DFT results

| compound | space group | case | functional | net magnetic moment μ [μB/atom] |
|---|---|---|---|---|
| Ca-Rh-Co compound Ca2Rh3Co | R-3m, rhombohedral | - | optB88-vdW | 0.26 |
| VCrPt4 | Pmmm | -3% uniaxial strain along [010] | GGA-PBEsol | 0.16 |
| Zr-Ti-Cu-Cd compound ZrTi2CuCd2 | I4/mmm, tetragonal | in the ZrTi2CuIn2 lattice | GGA-PBEsol | 0.12 |
| indium gallium vanadium antimonide InGa3VSb5 | R3m, rhombohedral | - | GGA-PBEsol | 0.21 |
| CoNiAg4 | P4/mmm | - | r2SCAN+rVV10 | 0.36 |
| Ni-In compound Ni3In | Pm-3m, cubic | [001] axis strained uniaxially by -2.4% | LDA | 0.16 |
| cadmium iron silicide Cd2Fe3Si | R-3m, rhombohedral | biaxial ε∥ = +1.6%, (0001) plane | GGA-PBEsol | 0.98 |
| Mn-Fe-Zn compound Mn2FeZn | P4/mmm, tetragonal | - | vdW-DF-cx | 1.53 |